DFT results

r2SCAN on HSE06 geometries gives the magnesium–scandium complex (Mg_Al–Sc_Al) in w-AlN (charge 0, spin 1/2, about Cs symmetry, nucleus: N with 4 Al at 1.89 Å, 2.9 Å from the atom with the most spin, mean of 2 alike) (remark: in a test radical the isotropic part was over 25% off the all-electron value) an isotropic part of the nitrogen-14 hyperfine tensor of 3.67 MHz and a nitrogen-14 anisotropic hyperfine parameter (A∥ − a)/2 of 3.22 MHz.